HSE06 predicts that Ir on Ga's site in zinc-blende GaP (F-43m) has a distance from the Ir atom to its nearest neighbour, P (charge -2) of 2.27 Å and a displacement of the Ir atom from the lattice site (charge -2) of 0.18 Å.